monoclinic AlTaO4(1 1 0) surface (space group C2/m), 10.9 Å slab by DFT (PBE) -> surface energy 0.87 J/m2
orthorhombic TlPbI3(1 1 0) surface (space group Cmcm), 8.7 Å slab by DFT (r2SCAN) -> surface energy 0.16 J/m2
trigonal Ga3AlAs3Sb(11-20) surface (space group P3m1), 6.2 Å slab by PBE+D4 (remark: doubtful: it includes the strain energy of another functional's geometry) -> surface energy 0.74 J/m2
hexagonal Mg3ZnIn2(0 1 0) surface (space group P-62m), 14.9 Å slab by DFT (PBE) -> surface energy 0.55 J/m2